Formula & Theory & Result \\
\hline
Sc3Si5/Si (Zr first, Al fraction 1/3 in plane 1, doping 3 × 10²⁰ cm⁻³) & PBEsol interface lineup with HSE06 bulk band edges including spin-orbit coupling & electron barrier 0.361 eV \\
Pd-first type-A NiSi2 contact to 2.5 × 10²⁰ cm⁻³ doped Si & r2SCAN & electron barrier 0.331 eV; Fermi level's depth in the slab's own bands 0.00 eV; log10 of the n-type contact resistivity -8.98 Ω cm²; log10 of the p-type contact resistivity -8.52 Ω cm² \\